Crystal, Symmetry, Case, Theory, Remark, Result
monoclinic hafnium(IV) oxide, P21/c, "Mn_i defect, in the growth limit that most favours this defect", r²SCAN with HSE06 band edges, further charges may be stable, formation energy with Fermi level at valence band top (charge +4) -6.91 eV; formation energy with Fermi level at valence band top (charge +3) -6.43 eV; formation energy with Fermi level at valence band top (charge +2) -4.28 eV; formation energy with Fermi level at valence band top (charge +1) -0.36 eV; formation energy with Fermi level at valence band top (charge 0) 4.35 eV; formation energy with Fermi level at valence band top (charge -1) 8.97 eV
ordered ZnSe0.25S0.75, P-43m, "S_Zn defect, in the growth limit that most favours this defect", r²SCAN with HSE06 band edges, -, formation energy with Fermi level at valence band top (charge +3) 2.47 eV; formation energy with Fermi level at valence band top (charge +2) 1.91 eV; formation energy with Fermi level at valence band top (charge +1) 2.03 eV; formation energy with Fermi level at valence band top (charge 0) 2.72 eV; formation energy with Fermi level at valence band top (charge -1) 4.50 eV; formation energy with Fermi level at valence band top (charge -2) 6.42 eV
AgCaP, P-62m, "La_Ca defect, in the growth limit that most favours this defect", r²SCAN with HSE06 band edges, -, formation energy with Fermi level at valence band top (charge +1) 0.71 eV; formation energy with Fermi level at valence band top (charge 0) 0.86 eV
Rb2CdSe2O6, R-3m, "Cd_i defect, in the growth limit that most favours this defect", r²SCAN with HSE06 band edges, further charges may be stable, formation energy with Fermi level at valence band top (charge +2) -1.84 eV; formation energy with Fermi level at valence band top (charge +1) 1.33 eV; formation energy with Fermi level at valence band top (charge 0) 3.62 eV